DFT results

Crystal, Symmetry, System, Theory, Result
VReBr₆, P31m, -, r²SCAN+U, calculated E_g 1.13 eV
ThNCl, P4/nmm, -, DFT-r2SCAN, bulk elastic modulus 89 GPa
NiCuHg₄, P4/mmm, -, DFT-r2SCAN, bulk elastic modulus 80 GPa
CoH, P6₃/mmc, -, DFT-PBE, average volume per atom 6.4 Å³/atom
CrTaCl₇, P4₂/mmc, -, r²SCAN+rVV10, mass per unit volume 3.29 g/cc; energy relative to competing phases 95 meV atom⁻¹; cohesive energy 3.88 eV atom⁻¹; D(E_F) 0.22 per eV per atom
Hf4Co7Ge6, Im-3m, -, DFT-PBE, mass per unit volume 10.74 g/cc; energy relative to competing phases -55 meV atom⁻¹; cohesive energy 5.47 eV atom⁻¹; D(E_F) 0.50 per eV per atom
TaSF2, P4/mmm, -, DFT-PBE, mass per unit volume 5.28 g/cc; energy relative to competing phases 354 meV atom⁻¹; cohesive energy 5.40 eV atom⁻¹; D(E_F) 0.46 per eV per atom
Rh₄Pt₄In₂P, P4/mmm, -, DFT-r2SCAN, total magnetic moment per atom 0.00 μB per atom
Na₂BeO₂, Ibam, -, an optimally tuned hybrid (PBE-based), min. direct gap minus E_g (optimally tuned hybrid DFT) 0.24 eV; tuned short-range Hartree–Fock exchange fraction 34.4 %; quadratic spread of the Wannier function used to tune the functional 0.93 Å²
CaZrO₃, R3c, -, DFT-r2SCAN, calculated direct band gap 5.07 eV
ZnAl₂Sb₂Te, Imm2, -, HSEsol, calculated direct band gap 2.26 eV; mass per unit volume 4.76 g/cc; energy relative to competing phases 20 meV atom⁻¹
ZrTaNi₂P₂, Pmn2₁, -, DFT-r2SCAN, E_f -0.98 eV atom⁻¹
SrNiO3, I4/mcm, no spin, DFT-r2SCAN, E_f -1.74 eV atom⁻¹
Tl₂Pt₃O₄, I4/mmm, -, rev-vdW-DF2, mass per unit volume 10.15 g/cc; energy relative to competing phases 414 meV atom⁻¹
FeClF₂, P42₁2, -, r²SCAN+rVV10, average volume per atom 16.6 Å³/atom
InGaSe₃, Cc, -, r²SCAN+rVV10, mass per unit volume 5.23 g/cc; energy relative to competing phases 17 meV atom⁻¹; cohesive energy 3.43 eV atom⁻¹
Ti₂Ta, P6/mmm, -, DFT-r2SCAN, total magnetic moment per atom 0.00 μB per atom
CsNdRu₄As₄, P4/mmm, -, DFT-r2SCAN, E_f -0.67 eV atom⁻¹
Cs₂HfF₆, C2/c, -, DFT-r2SCAN, mass per unit volume 5.82 g/cc; cohesive energy 5.12 eV atom⁻¹
BaSn2P2, R-3m, -, DFT-PBE, average volume per atom 28.4 Å³/atom
Li₂Ta₂N₃, P6₃/mmc, -, DFT-r2SCAN, calculated E_g 0.00 eV
NaBeN, P6₃/mmc, -, DFT-PBE, calculated E_g 0.93 eV
Li₃CuO₃, P4₂/mnm, -, DFT-r2SCAN, total magnetic moment per atom 0.00 μB per atom
Pa₄U, C2/m, -, DFT-r2SCAN, largest site-resolved magnetic moment 1.58 Bohr magnetons; μ_0M_s 0.00 T; spin polarization ratio at the Fermi energy (absolute value) 0.0 %; E(lowest non-FM order) − E(FM) -17 meV per magnetic atom